Calculated properties

Formula; Space group; Case; Functional; ε⊥ (normal to the (0001) plane) [%]
WMo2ReSe8; P-6m2; -1% biaxial strain in the (0001) plane; PBE+D3(BJ); 0.566